the intermediate in the aqueous cleavage of the Ge-Ge bond of GeH-Ge at a corner of a ten-atom cage cut from germanium and capped with H, as on a (111) face (a cluster model of germanium) by HF2⁻, 3 further explicit waters, etchant at 1 mol/L, direct path with no adduct; at this point: with the bond broken and a new group on the center / ωB97M-V/SMD//B3LYP-D4 / Ge(central)–Ge(leaving) Wiberg index 0.06 / central Ge atomic charge (IAO) 0.57 e / q_IAO(leaving Ge) -0.30 e / Ge-F Wiberg bond order (new bond) 0.51
the second transition state in the aqueous cleavage of the Ge-Ge bond of Ge(OGeH3)2(GeH3)-GeH3 (a cluster model of germanium under its native oxide) by OH⁻, 3 further explicit waters, etchant at 1 mol/L, associative path; at this point: Ge-Ge breaks / ωB97M-V/SMD//B3LYP-D4 / Ge(central)–Ge(leaving) Wiberg index 0.22 / central Ge atomic charge (IAO) 1.24 e / q_IAO(leaving Ge) -0.35 e
first transition state in the aqueous cleavage of the Ge-Ge bond of Ge(OH)3-GeH3 (a cluster model of germanium) by water (helped by H3PO4), 3 further explicit waters, etchant at 1 mol/L, associative path; at this point: Ge-O forms and H transfer / ωB97M-V/SMD//B3LYP-D4 / Ge(central)–Ge(leaving) Wiberg index 0.91 / central Ge atomic charge (IAO) 1.30 e / q_IAO(leaving Ge) 0.33 e / Ge-O Wiberg bond order (forming bond) 0.21
first transition state in the aqueous cleavage of the Ge-Ge bond of Ge(OGeH3)(GeH3)2-GeH3 (a cluster model of germanium under its native oxide) by HF2⁻, 3 further explicit waters, etchant at 1 mol/L, direct path with no adduct; at this point: Ge-F forms and Ge-Ge breaks / ωB97M-V/SMD//B3LYP-D4 / Ge(central)–Ge(leaving) Wiberg index 0.11 / central Ge atomic charge (IAO) 0.89 e / q_IAO(leaving Ge) -0.40 e / Ge-F Wiberg bond order (forming bond) 0.52
second transition state in the aqueous oxidation of the Ge-Ge bond of Ge(OGeH3)(GeH3)2-GeH3 (a cluster model of germanium under its native oxide) by peracetic acid, 3 further explicit waters, etchant at 1 mol/L, multistep oxidation; at this point: Ge-O forms, Ge-Ge breaks, O-O breaks and H transfer / ωB97M-V/SMD//B3LYP-D4 (remark: probably too high, as this functional overestimates saddles with a long O-O bond) / Ge(central)–Ge(leaving) Wiberg index 0.66 / central Ge atomic charge (IAO) 0.52 e / q_IAO(leaving Ge) 0.35 e
the first transition state in the aqueous oxidation of the Ge-Ge bond of Ge(GeH3)(OH)F-GeH3 (a cluster model of germanium) by peracetic acid, 3 further explicit waters, etchant at 1 mol/L, multistep oxidation; at this point: Ge-O forms and 3 H transfers / ωB97M-V/SMD//B3LYP-D4 / Ge(central)–Ge(leaving) Wiberg index 0.93 / central Ge atomic charge (IAO) 0.94 e / q_IAO(leaving Ge) 0.26 e / Ge-O Wiberg bond order (forming bond) 0.21
the second transition state in the aqueous cleavage of the Ge-Ge bond of Ge(GeH3)(OH)2-GeH3 (a cluster model of germanium) by F⁻, 6 further explicit waters, etchant at 1 mol/L, associative path; at this point: Ge-Ge breaks / ωB97M-V/SMD//B3LYP-D4 / Ge(central)–Ge(leaving) Wiberg index 0.11 / central Ge atomic charge (IAO) 1.35 e / q_IAO(leaving Ge) -0.38 e